AlTi2O5 (space group Cmcm)
functional: HSE06 hybrid DFT
formation energy: -3.1 eV per atom

monoclinic Ta₃SBr₇ (space group Cm, No. 8)
functional: HSE06 hybrid DFT
calculated least direct gap: 1.59 eV

orthorhombic SrCu₄Si₂ (space group Cmmm, No. 65)
functional: r2SCAN meta-GGA
density: 6.02 g/cm³
energy above competing phases: 53 meV/atom
cohesive energy: 4.05 eV/atom
states at Fermi level: 0.35 per eV per atom

hexagonal perovskite Ba₅Ta₄O₁₅
functional: G0W0@r²SCAN, with spin-orbit coupling where it matters, at 300 K
density-of-states mass of the electrons by G0W0: 1.58 mₑ

monoclinic Ga₄TiO₈ (space group C2/m, No. 12), temperature: 300
functional: HSE06 hybrid DFT
lattice thermal conductivity along c at 300 K by the Boltzmann equation in HSE06: 7.38 W/(m K)

monoclinic Ni₃Sb₂Te₂ (space group Cm, No. 8)
functional: r²SCAN+rVV10
density: 8.21 g/cm³
energy above competing phases: 57 meV/atom
cohesive energy: 3.84 eV/atom
states at Fermi level: 0.47 per eV per atom

tetragonal Hf₄Se (100) surface (space group I4̄2d, No. 122)
functional: r2SCAN meta-GGA
work function: 3.2 eV

NaMg2F5 (space group Cmcm)
functional: HSE06 hybrid DFT
calculated band gap: 8.5 eV

MnFeCo2 (space group Fm-3m)
functional: r2SCAN meta-GGA
shear modulus: 123 GPa
Young's modulus: 306 GPa

tetragonal InSn₃Te₄ (space group P4/mmm, No. 123)
functional: r²SCAN+rVV10
density: 6.52 g/cm³
energy above competing phases: 20 meV/atom
cohesive energy: 3.19 eV/atom
states at Fermi level: 0.19 per eV per atom

Ho4RhIn (space group F-43m)
functional: r2SCAN meta-GGA
volume: 26 Å³ per atom

cubic Mn₄H₇ (space group P4̄3m, No. 215)
functional: r²SCAN+rVV10
volume: 7 Å³ per atom

orthorhombic SrPd₄As₂ (space group Cmmm, No. 65)
functional: r2SCAN meta-GGA
bulk modulus: 83 GPa

tetragonal CuHg₂AlS₄ (space group I4̄, No. 82)
functional: DD-RSH-CAM with spin-orbit coupling
calculated excess of the least direct gap over the band gap by DD-RSH-CAM: 0.00 eV

rhombohedral MnFeCl₄ (space group R3̄m, No. 166)
functional: r²SCAN+U+rVV10
formation energy: -1.4 eV per atom

monoclinic Ag₂Ga₂TeSe₃ (space group C2, No. 5), temperature: 300
functional: PET-MAD, anharmonic (SCPH), on a structure that the potential relaxed and DFT didn't
anharmonicity σ, without zero-point motion, at 300 K by SCPH in a learned potential: 0.28